| Compound | Space group | Case | Theory | Remark | Result |
|---|---|---|---|---|---|
| reaction Ru(EtCp)(dmpd)* → Ru(CH3C(CH)CHC(CH2)CH3)(EtCp)* + H* on Ru(0001) precovered with 7.5 NH per nm² | - | 1.59 nm² cell, dmpd: 2,4-dimethylpentadienyl | rev-vdW-DF2 | this method missed its lab check on clean surfaces' barriers | transition-state energy relative to the adsorbed reactant 0.65 eV |
| cubic Ge | Fd-3m, no. 227 | interstitial Pd at the (111) extrinsic stacking fault, charge 0, relative to its lowest site in the bulk | r²SCAN (VASP) | not checked against measurements | site energy at 0.1 Å from the fault center with 6 Ge neighbors -0.010 eV; site energy at 1.8 Å from the fault center with 6 Ge neighbors -0.105 eV; site energy at 4.7 Å from the fault center with 6 Ge neighbors -0.106 eV; site energy at 8.6 Å from the fault center with 6 Ge neighbors 0.018 eV; site energy at 9.9 Å from the fault center with 6 Ge neighbors 0.009 eV; site energy at 10.3 Å from the fault center with 4 Ge neighbors 0.085 eV |
| 1.0×10²¹ cm⁻³ B-doped SiC (polytype 4H, P63mc, C-site dopant fraction 2.08%) | - | periodic array of neutral dopants, site beside 4 Si (quasi-cubic), at the undoped r2SCAN lattice, site symmetry 3m, no spin-orbit coupling | TASK on r²SCAN geometries | the same calculation in HSE06 missed its lab check; another form is close in energy, and other methods may prefer it; the mass is rough, as the band is strongly mixed | m*_opt (holes) 1.38 m_0; bare plasma energy 1.00 eV |
| rhombohedral LiNbO₃ | R3c, no. 161 | LiNbO3-type structure, in shear on (01-12) along [0-111], other stresses relaxed | DFT (r2SCAN) | - | elastic strain energy per atom at a shear strain of 16.6% 67.9 meV atom⁻¹; elastic strain energy per atom at a shear strain of 17.5% 73.9 meV atom⁻¹; elastic strain energy per atom at a shear strain of 17.9% 77.0 meV atom⁻¹; elastic strain energy per atom at a shear strain of 18.4% 79.9 meV atom⁻¹; elastic strain energy per atom at a shear strain of 19.2% 85.2 meV atom⁻¹; elastic strain energy per atom at a shear strain of 21% 93.4 meV atom⁻¹ |
| single Hf-for-Cu substitution in the uppermost atomic plane of Cu(110) | - | - | rev-vdW-DF2 | - | height of the hafnium atom over the uppermost atoms of the pristine surface 0.26 angstrom; Hf displacement from the ideal lattice site 0.26 angstrom; shortest d(Hf–Cu) 2.62 angstrom; Bader net atomic charge Q(Hf) 1.20 e; largest shift in a host atom's position 0.05 angstrom |
| Hf + Pb system (two neutral atoms in free space) | - | lowest electronic state found, head-on collision, by centre-of-mass energy | scalar-relativistic r²SCAN | not checked against measurements | classical turning point at 300 eV 1.025 angstrom; classical turning point at 1000 eV 0.780 angstrom; classical turning point at 3000 eV 0.589 angstrom |
| clean Mo(110) surface | - | bis(tert-butylimido)bis(dimethylamido)molybdenum adsorbed on a full inhibitor layer of pyridine (bound by pyridine → C5H4N* + ½ H2; 4.6 per nm²), less one molecule per cell,, 1.54 nm² cell | rev-vdW-DF2//r²SCAN+rVV10 | not checked against measurements; its electronic state is in doubt | molecular ΔE_ads (negative for binding) -0.79 eV |
| low-density amorphous InGaZnO₄ (5.53 g/cm³) | - | Zn atom (bonded to 4 O; 3.67 Å from the defect) at an O vacancy (charge +2; the missing O was bonded to 3 In; nearest metals In at 2.3 Å, In at 2.4 Å, In at 3.0 Å, Ga at 3.5 Å and In at 3.6 Å) | DFT (r2SCAN) | such values missed their lab check; a learned potential made the glass; includes a lasting rearrangement of the glass | ⁶⁷Zn NMR quadrupolar coupling parameter C_Q -29.9 MHz; electric-field-gradient (EFG) asymmetry η 0.87 |
| trigonal Ni₂Al₃(01-11) | P-3m1, no. 164 | outer planes as cut: Ni/Al/Al/Ni at depths of 0.0/0.4/1.4/1.8 Å, axes: 4.0 × 4.0 × 4.9 Å | RPBE//rev-vdW-DF2 | not checked against measurements | work function Φ 4.5 eV |
| InCl₃ on Si(100)-(2×1) with each dimer atom capped by a single Cl | - | coverage 0.85 per nm², intact | r²SCAN+rVV10 | - | shortest In-Cl bond length between adsorbate and surface 2.84 angstrom; largest change in In-Cl bond length on adsorption 0.019 angstrom |
| CNH* dissociation into NH* and C* on the N/Ti-terminated TiN(100) surface | - | - | r²SCAN+rVV10//rev-vdW-DF2 | not checked against measurements | surface reaction energy ΔE, each adsorbate in its own cell 0.86 eV |
| wurtzite AlN co-doped with Zn (16.7% of cation sites) and Zr (16.7% of cation sites) | - | (0001) film at +2% biaxial strain, one quasi-random Al32Zn8Zr8N48 cell | DFT (PBEsol) | not checked against measurements | unit-cell edge length a 3.290 angstrom; lattice constant c 4.948 angstrom |